Simulation summary

Within LDA (VWN), fcc Ni (+1.5% (110) biaxial strain, out-of-plane dimension fixed) is found to have a total magnetic moment per atom of 0.60 Bohr magnetons per atom. When unstrained Ni (Fm-3m) is measured, the saturation moment per atom is 0.6 μB (bulk).